With r²SCAN on HSE06 geometries, we obtain for a substitutional gold impurity complexed with a substitutional carbon impurity (Au_Si–C_Si) in c-silicon (charge 0, spin 1/2, about Cs symmetry, nucleus: Si with 4 Si at 2.35 to 2.37 Å, 3.88 Å from the atom with the most spin, mean of 2 alike) (remark: the isotropic part lacks core polarization) a Si-29 contact hyperfine constant of -28.1 MHz and a ²⁹Si anisotropic HFCC A_aniso (A∥ = A_iso + 2A_aniso) of -4.77 MHz.